formula; space group; case; functional; remark; result
K2SnSeTe; P2_1/m, no. 11; -; DD-r2SCANH; -; "computed largest energy gap near the Fermi level 1.652 eV; computed HOMO-LUMO gap 1.652 eV"
ZnHfN2; R-3m, no. 166; -; HSE06; -; average volume per atom 13.7 Å^3/atom
Ni4Al(001); Imma, no. 74; 17.8 Å thick film; HSE06; doubtful: the cells may be in different spin or electronic states, so their differences needn't come from the stated change; "density of states N(E) averaged over approximately EF ± 0.2 eV 0.273 states/eV per atom; DOS spin polarization near EF 2.72 %; highest spin moment of any atom 0.807 μB"
NbNi5; F-43m, no. 216; -; MACE-MPA-0 (machine-learned potential); -; "Voigt–Reuss–Hill shear modulus 105.6 GPa; VRH-averaged elastic modulus E 275.3 GPa; single-crystal elastic constant C11 360.7 GPa; single-crystal elastic constant C12 170.3 GPa; single-crystal elastic constant C44 113.1 GPa; Poisson's ratio (Hill) 0.304"